Simulation summary

Compound, Symmetry, Case, Method, Volume per atom [Å³ per atom]
orthorhombic ordered W0.25Mo0.75S2, Pmm2, -1% (010) biaxial strain, PET-OMAD-S+D3(BJ) (machine-learned potential), 16.1
orthorhombic Pt3Cd3In2, Pmm2, -, PBE, 18.9